Within r²SCAN+rVV10, a platinum-for-palladium substitution (Pt_Pd) (site 3 of 7) in Fe3 Pd13 (Amm2) (1 in every 26 substituted) is found to have a density of states within about 0.4 eV of the Fermi energy of 0.736 states/eV per atom, a spin polarization near the Fermi level of -45.25 %, a net spin magnetisation per cell of 28.76 μB and a maximum local spin moment of 3.582 μB.
Ba1 Co1 Fe1 P2 (I4̄m2) was studied in LDA, where its density of states within about 0.4 eV of the Fermi energy equals 0.596 states/eV per atom.
Hf4O2N3 (Cm) was studied in mBEEF, where its density of states within about 0.4 eV of the Fermi energy equals 0.213 states/eV per atom.
Within rev-vdW-DF2, a neutral molybdenum-on-ruthenium antisite defect (Mo_Ru) in Al1 Ir1 Mo5 Ru1 (Pmm2) (32 atoms/cell) is found to have a density of states within about 0.4 eV of the Fermi energy of 0.667 states/eV per atom.
Within PBEsol, Ba2 O6 Ru1 Ti1 (P4/mmm) is found to have a density of states within about 0.4 eV of the Fermi energy of 0.352 states/eV per atom, a spin polarization near the Fermi level of 1.43 % and a maximum local spin moment of 0.146 μB.
Within rev-vdW-DF2, an iridium-for-platinum substitution (Ir_Pt) (site 2 of 4) in Nb1 Pt9 Sc2 (P4/mmm) (1 in every 18 substituted) is found to have a density of states within about 0.4 eV of the Fermi energy of 0.452 states/eV per atom.
Within r²SCAN, Au1 Ba1 Ge1 (P2₁3) is found to have a density of states within about 0.4 eV of the Fermi energy of 0.454 states/eV per atom.
Within HSE06, a neutral Sr interstitial in Sr2AuAl7 (P4mm) (40-atom cell) is found to have a density of states within about 0.4 eV of the Fermi energy of 0.249 states/eV per atom.